We ran r2SCAN with HSE06 band edges on the crystalline MoVN₂–a-Al₂O₃ interface, with 7 O/nm² at the interface (remark: a learned potential made the glass; doubtful) and found that its hole barrier is 2.315 eV.
When the Si (001)/Ta₂Se interface is calculated with r2SCAN, the interface energy is 1.09 J/m².
When the largely disordered CaCd–a-Al₂O₃ interface, with 2 O/nm² at the interface is calculated with r2SCAN with HSE06 band edges (remark: a learned potential made the glass; doubtful), the hole barrier is 5.205 eV.
We ran r2SCAN+rVV10 on TiO₂ (110) [P4₂/mnm] deposited on hexagonal Si₃N₄ (112̄0) and found that its work of separation is 2.18 J/m², its shortest distance across is 1.65 Å and its interface dipole is -1.45 eV.
When Hf (0001)/BaSrTi₂O₆ (100) [perovskite (110)] is calculated with r2SCAN+rVV10 with HSE06 band edges (remark: this method failed a lab check: a barrier's change between two metals on one substrate), the electron barrier is 0.03 eV and the hole barrier is 3.27 eV.
When MoO₃ (100) on Ga₂AsP (100) [zincblende (110)] is calculated with r2SCAN+rVV10 with HSE06 band edges, the valence offset (film less substrate) is -2.97 eV and the conduction offset (film less substrate) is -1.53 eV.
We ran r2SCAN+rVV10 on AlGa₃N₄ (010) [wurtzite (11-20)] deposited on AlN (112̄0) and found that its work of separation is 5.17 J/m², its shortest distance across is 1.87 Å and its interface dipole is 0.34 eV.
When 4H-SiC covered by a-Y₀.₆Si₀.₄O₁.₂₄N₀.₃₁ is calculated with r2SCAN (remark: a learned potential made the glass), the insulator density is 4.155 g/cm³ and the insulator's optical permittivity is 3.518.
We ran r2SCAN+rVV10 with HSE06 band edges on ZnCN₂ (110) on AlInP₂ (100) [zincblende (110)] and found that its valence offset (film less substrate) is -1.30 eV and its conduction offset (film less substrate) is 1.43 eV.
We ran r2SCAN+rVV10 on P4/mmm NbIr(101) on P63/mmc MgMoN2(0001) (remark: this method failed a lab check: work of separation) and found that its work of separation is 2.67 J/m².
When the GaN (0001)/Tb interface is calculated with r2SCAN, the interface energy is -2.64 J/m².
When Ta(110) on Zr-ended SrZrO3(101) (orthorhombic perovskite structure) is calculated with r2SCAN+rVV10 (remark: this method failed a lab check: a work of adhesion's change between two substrates), the work of separation is 1.98 J/m², the work of adhesion (at most twice the metal's surface energy) is 1.98 J/m² and the contact angle is 108 degrees.